First-principles data

## L12 VCo$_{3}$, palladium dopant on a cobalt site (Pd$_\text{Co}$), 1 in 24
r²SCAN results
substitutional energy: 0.3 eV

## TiGaF$_{5}$ (space group C2/c, no. 15), neutral missing gallium atom (V$_\text{Ga}$), 28-atom cell
GW (G₀W₀@r²SCAN) results
computed HOMO-LUMO gap: 4.005 eV

## Ir$_{7}$Al (space group Fm$\bar{3}$m, no. 225), neutral iridium antisite on the aluminum site (Ir$_\text{Al}$), 32-atom cell, Al-rich
HSE results
remark: doubtful: it includes the strain energy of another functional's geometry
formation energy E$_{f}$: 2.6 eV

## Mg2NiAg (space group Fm-3m)
r²SCAN results
unit cell dimension a: 6.330 Å
ρ: 5.635 g/cm3
mean nearest-neighbor separation: 2.741 Å
shortest interatomic distance: 2.741 Å